First-principles data

tetragonal B5N2P2As (space group I-4m2, no. 119), -3% [001] uniaxial strain
functional: GFN1-xTB (tight binding)
energy relative to the unstrained cell: 9.153 meV/atom
uniaxial stress, positive in tension: -9.839 GPa

tetragonal Mg3ZnO4 (space group P4/mmm, no. 123), -3% [100] uniaxial strain
functional: r2SCAN
energy relative to the unstrained cell: 8.653 meV/atom
uniaxial stress, positive in tension: -9.929 GPa

AlInGa2S4Se2 (space group P1), +0.8% uniaxial strain along [010]
functional: MACE-MPA-0 (machine-learned potential)
energy relative to the unstrained cell: 0.197 meV/atom
uniaxial stress, positive in tension: 0.313 GPa

InSbS3 (space group C2/m), +1% biaxial strain in the (100) plane, other dimensions held
functional: r2SCAN+D3(BJ)
energy relative to the unstrained cell: 1.810 meV/atom
mean in-plane stress, positive in tension: 1.167 GPa

Ga2AlN3 (space group P3m1), +1.5% uniaxial strain along [0001]
functional: PET-MAD-S 1.6 (machine-learned potential)
energy relative to the unstrained cell: 2.970 meV/atom
uniaxial stress, positive in tension: 5.799 GPa

trigonal Ga5AlN2P4 (space group P3m1, no. 156), under biaxial strain of -1.6% in the (11-20) plane
functional: r2SCAN
energy relative to the unstrained cell: 5.961 meV/atom
mean in-plane stress, positive in tension: -3.618 GPa

α-quartz silicon(IV) oxide (space group P3_221, no. 154), under biaxial strain of +2% in the (0001) plane
functional: Vashishta (force field)
energy relative to the unstrained cell: 2.292 meV/atom
mean in-plane stress, positive in tension: 1.417 GPa

monoclinic CsRb5Au2Br4 (space group C2/m, no. 12), -1.5% (001) biaxial strain, out-of-plane dimension fixed
functional: r2SCAN
energy relative to the unstrained cell: 1.724 meV/atom
mean in-plane stress, positive in tension: -0.443 GPa

orthorhombic Ge2N2O (space group Cmc2_1, no. 36), -2% [010] uniaxial strain
functional: BEEF-vdW
energy relative to the unstrained cell: 2.598 meV/atom
uniaxial stress, positive in tension: -2.637 GPa

wurtzite zinc monoxide, under biaxial strain of -0.75% in the (10-10) plane
functional: r2SCAN+D4
energy relative to the unstrained cell: 0.762 meV/atom
mean in-plane stress, positive in tension: -1.383 GPa

hexagonal CaCdAsH (space group P6_3mc, no. 186), +1% [11-20] uniaxial strain
functional: r2SCAN+D3(BJ)
energy relative to the unstrained cell: 0.537 meV/atom
uniaxial stress, positive in tension: 0.868 GPa

chalcopyrite zinc germanium diarsenide (space group I-42d, no. 122), under biaxial strain of +1.2% in the (110) plane
functional: r2SCAN+D3(BJ)
energy relative to the unstrained cell: 3.084 meV/atom
mean in-plane stress, positive in tension: 1.830 GPa

rhombohedral boron nitride, under biaxial strain of -1.5% in the (0001) plane
functional: r2SCAN+rVV10
energy relative to the unstrained cell: 14.93 meV/atom
mean in-plane stress, positive in tension: -18.43 GPa

YAlF6 (space group Fm-3m), +3% biaxial strain in the (001) plane, other dimensions held
functional: mBEEF
energy relative to the unstrained cell: 21.14 meV/atom
mean in-plane stress, positive in tension: 6.966 GPa

zincblende SiGe (space group F-43m, no. 216), +1.2% [001] uniaxial strain
functional: GFN1-xTB (tight binding)
energy relative to the unstrained cell: 0.806 meV/atom
uniaxial stress, positive in tension: 0.925 GPa

gamma-trisilicon tetranitride (space group Fd-3m, no. 227), +3% (111) biaxial strain, out-of-plane dimension fixed
functional: PBEsol
energy relative to the unstrained cell: 36.20 meV/atom
mean in-plane stress, positive in tension: 21.79 GPa

monoclinic Y2H2SeS3 (space group Pm, no. 6), -1.5% [010] uniaxial strain
functional: PET-OMat-S+D3(BJ) (machine-learned potential)
energy relative to the unstrained cell: 1.073 meV/atom
uniaxial stress, positive in tension: -1.094 GPa

kesterite copper zinc tin selenide, +1% (100) biaxial strain, out-of-plane dimension fixed
functional: PET-OMat-S (machine-learned potential)
energy relative to the unstrained cell: 1.742 meV/atom
mean in-plane stress, positive in tension: 1.153 GPa

triclinic MgZnSi2Sb3P (space group P1, no. 1), +1.6% [001] uniaxial strain
functional: PBEsol
energy relative to the unstrained cell: 1.584 meV/atom
uniaxial stress, positive in tension: 1.229 GPa

wurtzite magnesium telluride, -2% [11-20] uniaxial strain
functional: PBEsol
energy relative to the unstrained cell: 1.375 meV/atom
uniaxial stress, positive in tension: -0.665 GPa

rhombohedral KNa2BiBr6 (space group R3, no. 146), under biaxial strain of +1.6% in the (0001) plane
functional: PBEsol
energy relative to the unstrained cell: 1.160 meV/atom
mean in-plane stress, positive in tension: 0.347 GPa

monoclinic Li2Ga2S3Se (space group C2, no. 5), strained +2.25% in shear between [001] and [010]
functional: r2SCAN
energy relative to the unstrained cell: 0.843 meV/atom
shear stress: 0.578 GPa

monoclinic Sc2SiGeO7 (space group Cm, no. 8), under biaxial strain of -0.75% in the (001) plane
functional: r2SCAN
energy relative to the unstrained cell: 0.861 meV/atom
mean in-plane stress, positive in tension: -1.528 GPa

InSiTe3 (space group P-31m), +2.4% biaxial strain in the (0001) plane, other dimensions held
functional: r2SCAN+D3(BJ)
energy relative to the unstrained cell: 11.54 meV/atom
mean in-plane stress, positive in tension: 2.325 GPa